| Formula | Symmetry | System | Functional | Remark | Result | measured |
|---|---|---|---|---|---|---|
| ScTi₂N₂ | P3̄m1, No. 164 | (011̄2) surface | DFT-r2SCAN | - | surface energy 1.54 J/m2 | - |
| Cu₄Hg₈AuGa₃S₁₆ | I4̄, No. 82 | - | DFT-r2SCAN | - | shear modulus 19 GPa; Young's modulus 52 GPa | - |
| BaAg₂Te₂ | Pnma, No. 62 | - | r2SCAN+rVV10 | - | net moment 0.00 μB/atom | - |
| Ca₃Al₂As₄ | C2/c, No. 15 | - | DFT-HSE06 | - | calculated least direct gap 1.73 eV; calculated band gap with spin-orbit coupling 1.70 eV | - |
| Sc₃As₂S | Immm, No. 71 | - | DFT-r2SCAN | - | density 4.47 g/cm³; energy above competing phases -5 meV/atom; cohesive energy 5.26 eV/atom; states at Fermi level 0.28 per eV per atom | - |
| LaGd15Cu16O48 | R32 | - | r2SCAN+U | - | energy of formation -2.21 eV/atom | - |
| CsYCdTe₃ | Cmcm, No. 63 | - | the study of doping limits (r2SCAN, against HSE06's band edges) | - | n-type doping limit below the conduction-band bottom 0.41 eV; p-type doping limit above the valence-band top -0.18 eV | - |
| L12 TiRh₃ | - | (221) surface | DFT-r2SCAN | - | work function 4.42 eV | - |
| Co₁₂Pt₁₇ | I4̄3m, No. 217 | (100) surface | DFT-r2SCAN | - | adsorption energy of O by r2SCAN -0.267 eV | - |
| Zr₃InN | Cmcm, No. 63 | - | DFT-r2SCAN | - | net moment 0.00 μB/atom | - |
| Fe2Co5Ge | Pbam | - | DFT-r2SCAN | - | mean energy of a set of vacancies 1.18 eV | - |
| Ba₂In₅P₅ | Pnma, No. 62 | - | r2SCAN+rVV10 | - | shear modulus 32 GPa; Young's modulus 81 GPa | - |
| BaGa2GeSe6 | P1 | - | evGW0 from r2SCAN | - | least direct gap by evGW0 3.40 eV | BaGa2GeSe6 (trigonal, R3): band gap = 2.22 eV |
| LiHf₄N₅ | I4/m, No. 87 | - | r2SCAN+rVV10 | - | shear modulus 181 GPa; Young's modulus 438 GPa | - |
| Pd₈Au₂Al | C2/m, No. 12 | (511̄) surface | RPBE | on (51−1), next to Au and Pd | energy of H2's fragments side by side in RPBE -0.69 eV | - |
| Ho₂HfPt₉ | P4/mmm, No. 123 | neutral Hf-site vacancy | DFT-r2SCAN | 4f moments left out | change of the net moment by a vacancy 0.00 μB | - |
| Ba5In2O2 | C2/m | - | r2SCAN+rVV10 | - | volume 34.1 Å³/atom | - |
| FeCo₃ | Pm3̄m, No. 221 | dilute Li dopant | DFT-r2SCAN | - | heat of solution of Li 0.54 eV; heat of solution of Li at saturation 0.54 eV; change of volume by one atom of Li -0.5 Å³ | - |
| ZnAl₂GeN₄ | Pmn2₁, No. 31 | - | DFT-HSE06 | - | calculated least direct gap 4.42 eV | - |
| LiLa₈Ag₇O₁₆ | P1̄, No. 2 | - | r2SCANh | - | calculated band gap with spin-orbit coupling 4.01 eV; density 5.76 g/cm³; energy above competing phases 25 meV/atom | - |
| CsAlSe₂ | C2/c, No. 15 | - | r2SCAN+rVV10 | - | density 3.97 g/cm³; energy above competing phases -99 meV/atom; cohesive energy 3.87 eV/atom | - |
| In4SnSe8 | R3m | - | r2SCANh | - | energy of formation -0.64 eV/atom | - |
| SrPd₄Bi₂ | P4₂/mnm, No. 136 | - | DFT-r2SCAN | - | energy of formation -0.47 eV/atom | - |
| MoSb₂O₆ | Fmm2, No. 42 | - | r2SCAN+rVV10 | - | net moment 0.00 μB/atom | - |